{"formula": "Au12CuIn3", "sg": "Amm2", "case": "neutral In vacancy (site 2 of 2), 32-atom cell, from the pure elements", "xc": "GGA-PBEsol", "defect formation energy [eV]": 1.27}
{"formula": "CuBa₂HgO₄", "sg": "P4/mmm", "case": "neutral Hg on the Ba site, 32-atom cell, from the pure elements", "xc": "GGA-PBEsol", "defect formation energy [eV]": 6.25}
{"formula": "MgLaSn", "sg": "P4/nmm", "case": "neutral C interstitial, 24-atom cell, from the pure elements", "xc": "r2SCAN+rVV10", "remark": "doubtful: it includes the strain energy of another functional's geometry", "defect formation energy [eV]": 1.09}
{"formula": "Mo2Ru4CuAl", "sg": "R-3m", "case": "neutral Mo-on-Ru antisite (8-fold site), 32-atom cell, from the pure elements", "xc": "LDA", "remark": "doubtful: it includes the strain energy of another functional's geometry", "defect formation energy [eV]": 0.56}